Formula, Symmetry, Case, Functional, Remark, Magnetic moment [μ_B/atom], measured
K2MnF4, I4/mmm, -, HSE, -, 0.00, -
MnVP2, P-3m1, -, AM05, -, 0.29, -
InPd2Eu2, C2/c, -, PBE+U, -, 2.86, -
CrLi3F6, P-4n2, -, r²SCAN, -, 0.30, -
VZrHfS6, P3m1, -, GGA-PBEsol, -, 0.18, -
CoRhFe2, P4/mmm, +1.12% shear strain between [100] and [001], GGA-PBE, -, 2.14, -
MnH2O2, P-3m1, on the lattice of MgH2O2, rev-vdW-DF2, -, 1.00, -
NiPdPtFe, Pmmm, -, LAK, -, 1.26, -
Ni3CoFe8, P-3m1, -, GGA-PBE, -, 1.81, -
Ni7Pt2Fe2Mn, Pmmm, -, GGA-PBEsol, -, 1.22, -
manganese selenide, I-4m2, -2.4% biaxial strain in the (110) plane, WC, -, 0.00, -
Al2Cr2Y2O9, Pbam, -, PBE+U, -, 0.00, -
cobalt aluminide, C2/m, -, GGA-PBEsol, -, 0.10, -
TiVO4, I-4m2, at 4 GPa, LAK, -, 0.17, -
Co5Pt2Cu, P3m1, -, GGA-PBE, -, 1.11, -
CoMnTe2S2, Pm, +3.6% biaxial strain in the (001) plane, AM05, -, 0.34, -
Al2Pt4RuMn, R-3m, -, GGA-PBE, doubtful, 0.44, -
KRb3Ni2O4, Amm2, -, WC, -, 0.40, -
Cu3Co3FeO8, R-3m, -, r²SCAN, -, 0.68, -
Mn4O3S3, R32, -, HSEsol, -, 0.00, -
CoFeO4, -, 2D form, RPBE, -, 0.48, -
MnK6Se4, P63mc, spins alternating (0001) planes, r²SCAN0, -, 0.00, -
HfTiCrN3, P3m1, +2% biaxial strain in the (0001) plane, GGA-PBEsol, -, 0.29, -
CuNi2Co, P2/m, -, LDA, -, 0.64, -
Mn2CoO3, Immm, -0.8% biaxial strain in the (001) plane, GGA-PBEsol, -, 1.87, -
cobalt, Fm-3m, -, GGA-PBE, -, 1.59, "saturation moment per atom = 1.75 μB (fcc, 0 K)"
Bi2PrO4I, P4/mmm, at 12 GPa, HSE, -, 0.25, -
SnCoCuAg, F-43m, at 10 GPa, GGA-PBEsol, doubtful, 0.00, -
hcp nickel, -, -, GGA-PBE, -, 0.65, Ni (Fm-3m): saturation moment per atom = 0.605 μB (absolute saturation)
CrCdS2, R3m, -, r²SCAN, -, 1.00, -
Mn3TeO6, R-3, -, GGA-PBEsol, not the ground state, 1.50, -
MnFeNi2, Pmmm, -2% biaxial strain in the (100) plane, RPBE, -, 1.85, -